Calculated properties

Within DFT-r2SCAN, Mg₂ScO₂(PO₄) (C2/c) is found to have a mean Bader charge (Mg) of 1.76 e, a mean Bader charge (Sc) of 2.13 e, a mean Bader charge (P) of 3.90 e and a mean Bader charge (O) of -1.59 e.
Within DFT-r2SCAN, Eu₃MgTa₂O₉ (P-3m1) is found to have a mean Bader charge (Eu) of 1.64 e, a mean Bader charge (Mg) of 1.76 e, a mean Bader charge (Ta) of 2.94 e and a mean Bader charge (O) of -1.40 e.
FeB12H12 (P-1) was studied in r2SCAN+rVV10, where its mean Bader charge (Fe) equals 1.22 e, its mean Bader charge (B) equals 0.50 e and its mean Bader charge (H) equals -0.60 e.
Within DFT-r2SCAN, Cs₄CaPb₃F₁₂ (Im-3m) is found to have a mean Bader charge (Cs) of 0.92 e, a mean Bader charge (Ca) of 1.67 e, a mean Bader charge (Pb) of 1.58 e and a mean Bader charge (F) of -0.84 e.